Formula & System & Method & Remark & Result \\
\hline
Si(100)-(2×1), with one H on each dimer atom & etch step (*Si)2(*SiH)SiH + H2O(g) → (*Si)2SiH(OH) + *SiH2 (H2O breaking the Si-Si dimer bond), 1.18 nm² cell & r2SCAN+rVV10 & - & interatomic Si-O distance in the activated complex (bond made by the reaction) 1.92 Å; interatomic Si-H distance in the activated complex (bond made by the reaction) 2.28 Å; O-H separation at the saddle point (bond broken in the reaction) 1.00 Å; r‡(Si-Si), bond cleaved in the reaction 3.05 Å; ω_imag at the TS, lower bound on its absolute value 234 1/cm \\
OH-terminated amorphous HfO2 (6.7 OH nm⁻²) & reaction SiMe2(tBu)(NMe2) → SiMe2(tBu)* + NMe2* (with further changes of bonds; SiMe2(tBu)(NMe2) = (tert-butyl)(dimethylamino)dimethylsilane), surface cell area 1.19 nm² & r2SCAN+rVV10 & one patch of a glass that a learned potential made & Si–O separation at the saddle point for the bond that forms 1.90 Å; N–Hf separation at the saddle point for the bond that forms 3.01 Å; d_TS(Si–N) of the bond cleaved in the reaction 2.07 Å; lower bound on the imaginary frequency along the reaction coordinate at the transition state 67 1/cm \\